Simulation summary

Q: What does r2SCAN give for an O atom (bonded to 2 In and 1 Ga; 2.55 Å from the defect) at interstitial H (charge -1; as H on metal; nearest metals Zn at 1.7 Å, In at 1.8 Å, Ga at 2.9 Å, Zn at 3.0 Å and In at 3.2 Å) in amorphous InGaZnO4 (remark: not checked against measurements; a learned potential made the glass; usually not the lowest form at this charge; includes a lasting rearrangement of the glass; without the cell's charged background, about 0.2 eV higher per unit of positive charge; with the core hole its sign may differ)?
A: The initial-state O 1s binding-energy shift (relative to its element's mean in the defect-free film) is -0.45 eV and the initial-state O 1s binding-energy shift (relative to the same atom without the defect) is -0.34 eV.